{"formula": "second intermediate in the aqueous cleavage of the Si-Si bond of SiH(SiH3)(OH)-SiH3 (a cluster model of silicon) by water", "case": "3 further explicit waters, in pure water, associative path; at this point: with the bond broken and a new group on the center", "xc": "ωB97M-V/SMD//B3LYP-D4", "central Si atomic charge (IAO) [e]": 1.20, "q_IAO(leaving Si) [e]": -0.20}
{"formula": "otherwise hydrogen-terminated Si(001) 2x1 surface with rebonded SB-type steps", "case": "reaction H2S(g) → SH* + H* (dissociative adsorption) at two neighbouring rebonded atoms at a step's foot (bare Si and bare Si), 4.73 nm² cell", "xc": "RPBE//r2SCAN+rVV10", "remark": "not checked against measurements", "pre-reaction adsorption energy, negative when bound [eV]": -0.33, "energy of reaction, from isolated reactants to product [eV]": -2.45}
{"formula": "orthorhombic antipolar ZrO2 (space group No. 61, Pbca) containing bismuth on 12.5% of its cation sites and charge-balancing oxygen vacancies on 3.12% of its O sites", "case": "stress-free, one quasi-random Zr28Bi4O62 cell", "xc": "DFT (r2SCAN)", "remark": "not checked against measurements", "ΔE relative to the polar Pca2_1 phase [meV per formula unit]": 7.2}
{"formula": "H-decorated •Ge≡Ge_3 center in the near-interface region of an Al2O3/Ge(001) stack", "case": "0.3 Å into the Ge from interface 1, the upper (001) face of Ge against Al2O3", "xc": "DFT (r2SCAN)", "remark": "one site in one model; includes a wider rearrangement of the stack; a lower structure may be missing; not checked against measurements", "energy required to remove H as a free atom with E_F at the top of the Ge valence band [eV]": 1.59, "E_bind (isolated H atom reference, E_F = E_V + E_g/2 of Ge, > 0 if bound) [eV]": 1.72, "E_b vs. free H atom (E_F = E_C of Ge, positive if bound) [eV]": 1.86}
{"formula": "VP4 (vanadium tetraphosphide)", "sg": "No. 15", "xc": "rev-vdW-DF2", "remark": "not checked against measurements", "formation energy from the elements (from solid V and black phosphorus) [eV per atom]": -0.39}
{"formula": "ScBr3 (scandium bromide)", "sg": "No. 148", "xc": "r2SCAN+rVV10//rev-vdW-DF2", "remark": "not checked against measurements; has imaginary modes; counts from a magnetic state of an element, which rev-vdW-DF2 finds nonmagnetic", "formation energy from the elements (from solid Sc and Br₂ gas) [eV per atom]": -2.19}
{"formula": "Zn replacing Si at the (011) twin boundary of C54-type TiSi2", "case": "0.88 solute atoms per nm², with a the shortest axis and c the longest", "xc": "RPBE", "remark": "not checked against measurements", "segregation energy from the same sort of site in bulk TiSi2 (negative if bound) at the most stable site [eV]": -0.16}
{"formula": "(0001)-oriented β-Si3N4 covered by OH and NH species at respective areal densities of 6.0 and 6.0 per nm²", "case": "etch step (*N)2(*NH)SiF + HF(g) → (*N)(*NH)SiF2 + *NH (HF breaking the Si-N back bond (to *N)), 1.50 nm² cell", "xc": "r2SCAN+rVV10", "remark": "the surface is metastable, as it has a lower form; charges from the smooth valence density", "sum of the Bader charges of the atoms from the gas phase (products adsorbed) [e]": -0.41}
{"formula": "N occupying an interstitial site at the coincidence-site-lattice (CSL) interface of tetragonal WSi2(110) and WC-structured TaN(0001) with Ta termination", "case": "most stable site, one solute atom per 0.71 nm², matched at 4:9 surface cells, rotated by 0.2°, TaN strained by 3.1% and 2.3%", "xc": "DFT (r2SCAN)", "remark": "an idealized interface, with no sites tried inside the TaN", "smallest N-Ta spacing around the N solute [angstrom]": 2.05, "smallest N-Si spacing around the N solute [angstrom]": 2.05, "smallest N-W spacing around the N solute [angstrom]": 2.11, "Bader charge on the N solute atom [e]": -1.76, "atomic volume of the N solute (Voronoi) [Å^3]": 10.2}
{"formula": "HfF4(100) plus one HfF4 unit", "case": "reaction Hf(CH3)* + F* + CH4(g) → Hf(CH3)2* + HF(g) at the added Hf atom (originally bonded to 6 F), 1.52 nm² cell", "xc": "rev-vdW-DF2//r2SCAN+rVV10", "remark": "not checked against measurements", "ligand-uptake reaction energy [eV]": 2.53}
{"formula": "third transition state (TS3) on the pathway in which OH⁻ attacks Si(OH)3-NHSi(CH3)3 (a cluster representing SiCN) in water and cleaves its Si–N bond", "case": "3 further explicit waters, etchant at 1 mol/L, associative path; at this point: Si-N breaks and H transfer", "xc": "ωB97M-V/SMD//B3LYP-D4", "Wiberg bond index of the Si–N bond to the leaving group": 0.19, "central Si atomic charge (IAO) [e]": 1.88, "q_IAO(leaving N) [e]": -0.96}
{"formula": "monoclinic HfO2(010) between Mo(110) electrodes", "case": "model's 44 Mo atoms bonded to 14 Mo in the electrode in a stack", "xc": "PBEsol on r2SCAN geometries", "remark": "atoms' shifts narrowly missed their lab check; one small model of the interface", "mean initial-state Mo 3d BE shift vs. the mean BE inside the electrode [eV]": -0.02, "minimum Mo 3d initial-state CLS with respect to the average line position in the electrode interior [eV]": -0.09, "maximum initial-state Mo 3d core-level shift relative to the mean line inside the electrode [eV]": 0.03}
{"formula": "amorphous Al2O3 with 7.2 OH/nm²", "case": "reaction SiMe2(nBu)(NMe2) → SiMe2(nBu)* + NMe2* (SiMe2(nBu)(NMe2) = butyl(dimethylamino)dimethylsilane), 2.22 nm² cell", "xc": "HSE06-D3(BJ)//r2SCAN+rVV10", "remark": "r2SCAN+rVV10 missed its lab check on barriers; one patch of a glass that a learned potential made; the slab has a lower form", "activation barrier from the adsorbed state [eV]": 1.63, "apparent barrier (transition state vs. separated reactants) [eV]": 0.16}
{"formula": "a single Ru adatom on one layer of pseudomorphic Au on W(110)", "xc": "transition-state theory on r2SCAN+rVV10", "remark": "not checked against measurements; the added element's arrangement is assumed; the prefactor is assumed, and may be tenfold off", "rate per path of the adatom exchange mechanism with a surface-layer atom at 25 °C [s⁻¹]": 210, "rate per path of the adatom exchange mechanism with a surface-layer atom at 100 °C [s⁻¹]": 22000, "rate per path of the adatom exchange mechanism with a surface-layer atom at 250 °C [s⁻¹]": 4.5e+06, "rate per path of the adatom exchange mechanism with a surface-layer atom at 400 °C [s⁻¹]": 8.7e+07}
{"formula": "perovskite SrTiO3 with 1 Ti substituting for Sr and 1 Sr vacancy per 8 formula units", "case": "lowest arrangement found, stress-free, space group P1, pseudocubic axes a ≤ b ≤ c, single domain at 0 K and fixed strain", "xc": "DFT-PBEsol", "remark": "the same calculation in r2SCAN+rVV10 missed its lab check; functionals give different space groups; the cell is polar, so this may be a frozen ferroelectric's response; omits the quantum motion that keeps real SrTiO3 non-polar", "average static dielectric constant": 60.9, "static dielectric constant along a": 101, "static permittivity ε_b": 56.2, "static dielectric tensor component ε_cc": 25.4}
{"formula": "H-covered Si0.5Ge0.5(001)-2×1, strained to the lattice of Si (−2.0%)", "case": "reaction H(g) + H* → H2(g) (abstraction by a radical) at a surface Si atom, 2.36 nm² cell", "xc": "r2SCAN+rVV10", "remark": "not checked against measurements; one random arrangement of the alloy", "energy change on going from the separated reactants to the separated products [eV]": -1.15, "E(adsorbed products) − E(separated reactants), before desorption [eV]": -1.18, "desorption energy E_des (gaseous product) [eV]": 0.02}
{"formula": "amorphous InGaZnO_x (In/Ga/Zn molar ratio 10/1/1)", "case": "In atom (bonded to 5 O; to 6 O without the defect; 2.33 Å from the defect) at an O vacancy holding one H (charge +1; as H on metal; the missing O was bonded to 3 In; nearest metals In at 2.0 Å, In at 2.3 Å, In at 2.4 Å, In at 3.1 Å and In at 3.6 Å)", "xc": "HSE06 on r2SCAN geometries", "remark": "such values missed their lab check, which had only other elements; a learned potential made the glass", "¹¹⁵In C_Q [MHz]": 365}
{"formula": "monoclinic ZrO2(-111), hydroxylated (4.5 bridging OH per nm²)", "case": "reaction O-H* + MoCl5 → O-MoCl4* + HCl at a full inhibitor layer of acetylacetone (enol) (bound by Hacac + OH* → C5H7O2* + H2O; 3.0 per nm²), 1.33 nm² cell, gas at 10 Pa", "xc": "transition-state theory on HSE06-D3(BJ)//r2SCAN+rVV10", "remark": "not checked against measurements; an unconfirmed saddle; the adsorbed precursor is ionized, so this holds only at about one per cell; with estimated vibrations", "Arrhenius activation energy of the surface reaction starting from the adsorbed state at 400 °C [eV]": 1.71, "log10(k/s⁻¹) from the adsorbed state at 400 °C": -0.4}
{"formula": "AlN (aluminum nitride)", "case": "vacant N lattice site, charge +1, no free-carrier scattering, averaged over directions", "xc": "r2SCAN + T-matrix and Boltzmann transport", "remark": "this method missed its lab check on dopants that give free carriers; the defect's scattering is probably a little low; a lower structure may have been missed; this charge state may not be the stable one", "threshold defect concentration (10% decrease in lattice thermal conductivity κ_lat, 300 K) [per cm³]": 7.7e+18, "threshold defect concentration (50% decrease in lattice thermal conductivity κ_lat, 300 K) [per cm³]": 1.2e+20}
{"formula": "polar o-Hf0.5Zr0.5O2 co-doped with cation-site Ga (6.25%) and anion-site F (3.12%)", "case": "stress-free, one quasi-random Hf15Zr15Ga2O62F2 cell, uniform polarization reversal with the polar and spacer layers swapping roles", "xc": "r2SCAN+rVV10", "remark": "this method missed its lab check; another path to the same state is lower; real films switch at far lower fields", "forward intrinsic coercive field (maximum-slope estimate from the switching path) [MV/cm]": 14.7, "backward-switching intrinsic E_c, from the steepest gradient of the energy–polarization path [MV/cm]": 10.1}
{"formula": "amorphous InGaZnO_x (In/Ga/Zn molar ratio 2/1/3)", "case": "Zn atom (neighbours O at 1.98, 2.01, 2.03 and 2.03 Å; nearest metal Zn at 2.90 Å; 1.84 Å from the defect) at an O vacancy (charge +2; the missing O was bonded to 1 In, 1 Ga and 2 Zn; nearest metals Zn at 1.8 Å, In at 2.1 Å, Zn at 2.5 Å, Ga at 2.7 Å and Zn at 3.1 Å)", "xc": "LAK on r2SCAN geometries", "remark": "such values missed their lab check; a learned potential made the glass; includes a lasting rearrangement of the glass", "⁶⁷Zn NMR quadrupolar coupling parameter C_Q [MHz]": 17.5, "electric-field-gradient (EFG) asymmetry η": 0.57}
{"formula": "gas-phase reaction SiH3Cl → SiH2 + HCl", "xc": "transition-state theory on ωB97M(2)//ωB97M-V with Lindemann falloff", "remark": "the same calculation in ωB97M-V missed its lab check on main-group rates; the saddle lies below the separated products", "base-10 logarithm of the reaction rate constant in s⁻¹ at 300 °C in N2 at 100 Pa": -15.2}
{"formula": "threefold-coordinated Ge atom bonded to two Ge and one O, close to the GeO2/Ge(001) interface", "case": "0.8 Å into the Ge from interface 1", "xc": "DFT (r2SCAN)", "remark": "one site in one model; one charge is only metastable; the same calculation in HSE06 failed its lab check on Si and SiC", "ε(+1/0) − E_VBM, Ge [eV]": -0.25}
{"formula": "gaseous InH3(PMe3)", "case": "name: trihydrido(trimethylphosphine)indium", "xc": "ωB97X-D3(BJ)", "In(center)–H(ligand) distance [angstrom]": 1.739, "distance between the indium and phosphorus atoms [angstrom]": 2.613, "θ(H–In–H) [°]": 118, "θ_H-In-P [°]": 99}